Computed values

Compound & Space group & Method & Mean mass of the heavier carrier [mₑ] \\
\hline
anti-Ruddlesden–Popper Ba$_{4}$As$_{2}$O & - & r2SCAN+rVV10 & 0.45 \\
GaSi3P & Pmn21 & DFT-r2SCAN & 0.37 \\
Zn$_{2}$GeSiAs$_{4}$ & C2 & r2SCAN+rVV10 & 0.32 \\
CdAs2 & I4122 & r2SCAN+rVV10 & 0.44 \\